Calculated properties

monoclinic Nb2Cr2C3 (C2/m, #12) was studied in r2SCAN+rVV10, where its density ρ equals 7.00 g cm⁻³, its formation energy with respect to competing phases equals 0 meV per atom, its E_coh per atom equals 6.71 eV per atom and its N(EF) equals 0.30 per eV per atom.
Within r2SCANh, Mg7Hg8SnO16 (C2/m) is found to have a net magnetic moment μ of 0.00 μB/atom.
The P interstitial in tetragonal Nb3Ge2 (P4/mbm, #127) was studied in r2SCAN meta-GGA, where its interstitial phosphorus binding energy equals -0.69 eV, its ΔV_rel(P_i) equals 14.6 Å^3 and its change in the cell's net magnetic moment due to a single phosphorus interstitial equals 0.00 μB.
Within r2SCAN+rVV10, Y6GaSe2S3 (C2/m) is found to have a compression modulus of 85 GPa.